Calculations on trigonal lithium silver lutetium telluride (Li₃AgLu₄Te₈) (No. 164) with optB88-vdW (remark: doubtful: it includes the strain energy of another functional's geometry) yield an energy of mixing from LiLuTe2 and AgLuTe2 in the P-3m1 structure of 1.553 meV/atom.

Calculations on monoclinic lithium silver lutetium telluride (LiAgLu₂Te₄) (No. 10) with DFT-LDA (remark: doubtful: it includes the strain energy of another functional's geometry) yield an energy of mixing from LiLuTe2 and AgLuTe2 in the P-3m1 structure of 2.472 meV/atom.